Task: estimate the EAM (force field) result for NiCuAl4 (space group P-3m1) (remark: doubtful: it relaxed to a cell whose proportions differ from the given one's by over 8%).
Answer: wavenumber of the lowest-lying optical phonon at the Brillouin zone centre (negative if imaginary) 55.93 cm-1

Q: What does EAM (force field) give for CoNiCu2 (space group R-3m)?
A: The wavenumber of the lowest-lying optical phonon at the Brillouin zone centre (negative if imaginary) is 90.26 cm-1.